## K1 Mg2 Na1 P2 (P4mm), neutral Mg-site vacancy (V_Mg), supercell size: 24 atoms, reference: pure elements
DFT (PBEsol) results
remark: doubtful
formation energy E_f: 3.48 eV

## Bi1 I1 Sr2 (R-3m), (11-20) face, 4.9 Å thick film
DFT (PBEsol) results
E_vac − E_CBM: 2.69 eV

## Fe3 Ru1 Ti4 (P4/mmm), (1 1 0) face, 8.4 Å thick film
DFT (PBEsol) results
specific surface energy: 2.82 J/m²

## Nb1 Ta1 Ti3 (C2/m), (1 1 0) face, 12.8 Å thick film
r2SCAN meta-GGA results
specific surface energy: 2.21 J/m²

## Au7AgIn2Sn2 (C2/m), Ge substituting for Sn, 1 in 4
MS-PBEl results
remark: doubtful: it includes the strain energy of another functional's geometry
substitutional energy: 0.57 eV

## Pt2NiCu3 (I41/amd), (001) surface, 16.5 Å film
r²SCAN+rVV10 results
DOS near E_F (about ±0.2 eV): 0.952 states/eV per atom

## Mo1 O9 Ti1 W1 (P4mm)
HISS results
magnetization M: 0.17 μB/atom

## Mo4 S4 Se6 W1, Te at the Se position (Te_Se) (site 1 of 6) in a sheet, 1 in every 12 substituted
HSE06 hybrid DFT results
remark: doubtful
E_vac − E_CBM: 4.00 eV